DFT results

* Pb2Hg3SeTe4 [Immm]: DFT (PBEsol) volume 28.7 Å³/atom